Calculations on the point defect Cl_i in wurtzite aluminium nitride (P6_3mc, No. 186) with DD-RSH-CAM yield a nearest-neighbour Cl–N distance, charge state +1 of 1.66 angstrom and a nearest-neighbour Cl–Al distance, charge state -1 of 2.07 angstrom.